| Crystal | Symmetry | Theory | Result |
|---|---|---|---|
| tetragonal intermetallic FeNi2Rh | I4/mmm | r2SCAN | iron 3d occupation number per atom 6.5; centroid of the occupied Fe 3d PDOS (E_F = 0) -3.45 eV; nickel 3d occupation number per atom 8.8; centroid of the occupied Ni 3d PDOS (E_F = 0) -2.23 eV; rhodium 4d occupation number per atom 8.4; centroid of the occupied Rh 4d PDOS (E_F = 0) -3.09 eV |
| rhombohedral barium nickel copper germanide BaNiCuGe | R3m | r2SCAN | barium 5p occupation number per atom 6.0; centroid of the occupied Ba 5p PDOS (E_F = 0) -13.99 eV; nickel 3d occupation number per atom 9.0; centroid of the occupied Ni 3d PDOS (E_F = 0) -1.56 eV; copper 3d occupation number per atom 9.8; centroid of the occupied Cu 3d PDOS (E_F = 0) -3.23 eV |
| monoclinic intermetallic YPdAl11 | C2/m | r2SCAN | yttrium 4d occupation number per atom 2.2; centroid of the occupied Y 4d PDOS (E_F = 0) -2.61 eV; palladium 4d occupation number per atom 9.3; centroid of the occupied Pd 4d PDOS (E_F = 0) -4.73 eV; aluminum 3p occupation number per atom 2.1; centroid of the occupied Al 3p PDOS (E_F = 0) -4.41 eV |
| cubic intermetallic ScNi4Bi | F-43m | r2SCAN | scandium 3d occupation number per atom 2.0; centroid of the occupied Sc 3d PDOS (E_F = 0) -2.55 eV; nickel 3d occupation number per atom 8.9; centroid of the occupied Ni 3d PDOS (E_F = 0) -1.83 eV; bismuth 6s occupation number per atom 1.7; centroid of the occupied Bi 6s PDOS (E_F = 0) -11.94 eV |
| trigonal cesium lanthanum lutetium sulfide Cs2LaLuS4 | P-3m1 | r²SCAN+rVV10 | cesium 5p occupation number per atom 5.9; barycentre of the filled part of the Cs 5p band referenced to the valence band edge E_v -7.83 eV; lanthanum 5d occupation number per atom 1.8; lanthanum 4f occupation number per atom 0.2; barycentre of the filled part of the La 4f band referenced to the valence band edge E_v -0.75 eV; lutetium 5d occupation number per atom 1.7 |
| monoclinic intermetallic La4IrSn | P21/m | r2SCAN | tin 5s occupation number per atom 1.4; centroid of the occupied Sn 5s PDOS (E_F = 0) -6.98 eV; tin 5p occupation number per atom 3.0; centroid of the occupied Sn 5p PDOS (E_F = 0) -1.59 eV |
| Y4In3Te8 | C2/m | r²SCAN+rVV10 | tellurium 5p occupation number per atom 4.5; centroid of the occupied Te 5p PDOS (E_F = 0) -3.16 eV |
| tetragonal palladium indium sulfide Pd7InS2 | I4/mmm | r2SCAN | palladium 4d occupation number per atom 9.3; centroid of the occupied Pd 4d PDOS (E_F = 0) -2.95 eV; indium 5s occupation number per atom 1.1; centroid of the occupied In 5s PDOS (E_F = 0) -6.24 eV; indium 5p occupation number per atom 1.9; centroid of the occupied In 5p PDOS (E_F = 0) -3.85 eV |
| orthorhombic intermetallic TiNb4Sn | Cmmm | r2SCAN | titanium 3d occupation number per atom 2.9; centroid of the occupied Ti 3d PDOS (E_F = 0) -1.42 eV; niobium 4d occupation number per atom 4.3; centroid of the occupied Nb 4d PDOS (E_F = 0) -1.73 eV; tin 5s occupation number per atom 1.3; centroid of the occupied Sn 5s PDOS (E_F = 0) -8.35 eV |
| orthorhombic intermetallic MnFeGa | Pnma | r2SCAN | gallium 4p occupation number per atom 2.7; centroid of the occupied Ga 4p PDOS (E_F = 0) -3.61 eV |
| C10H8N4O2 | P21/c | r²SCAN+rVV10 | carbon 2p occupation number per atom 2.5; barycentre of the filled part of the C 2p band referenced to the valence band edge E_v -5.13 eV; hydrogen 1s occupation number per atom 0.7; barycentre of the filled part of the H 1s band referenced to the valence band edge E_v -5.39 eV; oxygen 2p occupation number per atom 4.1; barycentre of the filled part of the O 2p band referenced to the valence band edge E_v -4.74 eV |
| skutterudite LaOs4As12 | - | r2SCAN | lanthanum 5d occupation number per atom 2.0; lanthanum 4f occupation number per atom 0.3; centroid of the occupied La 4f PDOS (E_F = 0) -1.29 eV; osmium 5d occupation number per atom 7.1; centroid of the occupied Os 5d PDOS (E_F = 0) -2.10 eV; arsenic 4s occupation number per atom 1.6 |
| VRh2Zn | Pmmm | r2SCAN | vanadium 3d occupation number per atom 3.7; centroid of the occupied V 3d PDOS (E_F = 0) -2.50 eV; rhodium 4d occupation number per atom 8.5; centroid of the occupied Rh 4d PDOS (E_F = 0) -3.06 eV; zinc 3d occupation number per atom 10; centroid of the occupied Zn 3d PDOS (E_F = 0) -7.29 eV |
| monoclinic calcium niobium nitride Ca5NbN5 | Cm | r2SCAN | niobium 4d occupation number per atom 3.1; barycentre of the filled part of the Nb 4d band referenced to the valence band edge E_v -2.93 eV; nitrogen 2p occupation number per atom 4.6; barycentre of the filled part of the N 2p band referenced to the valence band edge E_v -1.67 eV |
| Na9AcSi4S12 | C2 | r2SCAN | actinium 6d occupation number per atom 1.7; actinium 5f occupation number per atom 0.4; barycentre of the filled part of the Ac 5f band referenced to the valence band edge E_v -2.65 eV; silicon 3p occupation number per atom 2.3; sulfur 3p occupation number per atom 4.9; barycentre of the filled part of the S 3p band referenced to the valence band edge E_v -1.94 eV |
| La5Bi3Br | P63/mcm | r²SCAN+rVV10 | bismuth 6p occupation number per atom 3.5; centroid of the occupied Bi 6p PDOS (E_F = 0) -2.52 eV; bromine 4p occupation number per atom 5.2; centroid of the occupied Br 4p PDOS (E_F = 0) -6.27 eV |
| orthorhombic Fr3IO5 | Cmcm | r2SCAN | iodine 5p occupation number per atom 1.6; barycentre of the filled part of the I 5p band referenced to the valence band edge E_v -5.39 eV; oxygen 2p occupation number per atom 5.1; barycentre of the filled part of the O 2p band referenced to the valence band edge E_v -1.96 eV |
| LiTeO2Br | P21/m | r²SCAN+rVV10 | oxygen 2p occupation number per atom 5.0; barycentre of the filled part of the O 2p band referenced to the valence band edge E_v -3.64 eV |
| monoclinic C10H5F5Fe | P21/m | r²SCAN+rVV10 | fluorine 2p occupation number per atom 5.2; barycentre of the filled part of the F 2p band referenced to the valence band edge E_v -7.07 eV |
| rhombohedral intermetallic Y3FeCo6Ni2 | R-3m | r2SCAN | nickel 3d occupation number per atom 8.8; centroid of the occupied Ni 3d PDOS (E_F = 0) -2.04 eV |
| monoclinic intermetallic Ni4Cu2Al | P21/m | r2SCAN | nickel 3d occupation number per atom 8.9; centroid of the occupied Ni 3d PDOS (E_F = 0) -1.82 eV; copper 3d occupation number per atom 9.7; centroid of the occupied Cu 3d PDOS (E_F = 0) -3.25 eV; aluminum 3p occupation number per atom 2.6; centroid of the occupied Al 3p PDOS (E_F = 0) -4.26 eV |
| tetragonal intermetallic NiAuGa4 | P4/mmm | r2SCAN | gallium 4p occupation number per atom 2.1; centroid of the occupied Ga 4p PDOS (E_F = 0) -3.91 eV |
| hexagonal hafnium palladium antimonide Hf6PdSb2 | P-62m | r2SCAN | antimony 5p occupation number per atom 3.6; centroid of the occupied Sb 5p PDOS (E_F = 0) -4.02 eV |
| triclinic C27H26O5S | P1 | r²SCAN+rVV10 | sulfur 3p occupation number per atom 4.0; barycentre of the filled part of the S 3p band referenced to the valence band edge E_v -2.08 eV |